{"formula": "Hf5Mn4Zn", "sg": "P4/mmm, no. 123", "xc": "r2SCAN", "bulk resistivity times mean free path along the axis where the product is largest [×10⁻¹⁶ Ω m²]": 23.6, "degree of spin polarization of the current [%]": 5}